La3Ti on amorphous HfSiO4 / r2SCAN (remark: a learned potential made the glass; this method failed a lab check: effective work function on HfO₂) / effective work function 3.655 eV
hexagonal Dy(0001) on top of cubic GaSb(110) / r2SCAN+rVV10 (remark: this method failed a lab check: work of separation) / work of separation 2.13 J/m²
Au3W on amorphous HfO2 / r2SCAN with HSE06 band edges (remark: a learned potential made the glass; doubtful) / hole barrier 3.165 eV
Si(110) with a ScP overlayer / r2SCAN with HSE06 band edges (remark: this method failed its lab check) / electron barrier 0.67 eV / hole barrier 0.45 eV
P63/mmc Nb4AlC3(0001) on P-4m2 InGaP2(112) [zincblende (110)] / r2SCAN+rVV10 / shortest distance across 2.52 Å / interface dipole 0.13 eV
Zn0.5Cd0.5S0.1875Se0.5625Te0.25/Zn0.3125Cd0.375Mg0.3125S0.6875Se0.3125, coherently strained to (001)-oriented InP / HSE06+SOC / electron barrier from the first layer into the second 0.224 eV / hole barrier from the first layer into the second 0.828 eV / calculated first layer's gap 1.503 eV / calculated second layer's gap 2.554 eV
BP(001) with a PdTe overlayer / r2SCAN / interface energy 0.72 J/m²
In0.8125Ga0.1875As/AlAs0.4375Sb0.5625 on InP(110) / HSE06+SOC / electron barrier from the first layer into the second 0.879 eV / hole barrier from the first layer into the second 0.060 eV / calculated first layer's gap 0.460 eV / calculated second layer's gap 1.399 eV
β-K2SO4(001)/cubic ErNiSb(110) heterojunction / r2SCAN+rVV10 with HSE06 band edges (remark: 4f levels left out) / valence offset (film less substrate) -4.92 eV / conduction offset (film less substrate) 2.27 eV
amorphous Al2O3/Ta3Nb interface / r2SCAN with HSE06 band edges (remark: a learned potential made the glass; doubtful) / hole barrier 4.473 eV
CdS0.125Se0.875/InP0.5625Sb0.4375 on GaSb(110) / HSE06+SOC (remark: this method failed a lab check: barrier for electrons) / electron barrier from the first layer into the second 0.205 eV
α2-Ti3Al(0001) on top of rhombohedral InF3(01-12) / r2SCAN+rVV10 / shortest distance across 1.85 Å / interface dipole 0.04 eV
Fd-3m YNi2(111) on P312 SrGeTeO6(0001) / r2SCAN+rVV10 (remark: this method failed a lab check: work of separation) / work of separation 3.90 J/m²
Ti2Pd on ZnO(10-10) / r2SCAN with HSE06 band edges (remark: this method failed its lab check) / electron barrier -0.19 eV / hole barrier 2.69 eV
InAs(110) with an Os overlayer / r2SCAN with HSE06 band edges (remark: this method failed a lab check: a barrier's change between two contacts on one III–V crystal; this method failed a lab check: a barrier's change between two nitrides or other such compounds on Si or Ge) / electron barrier -0.83 eV / hole barrier 1.08 eV
fcc Co(100) on top of trigonal Cs2PtC2(11-20) / r2SCAN+rVV10 (remark: this method failed a lab check: work of separation) / work of separation 1.04 J/m²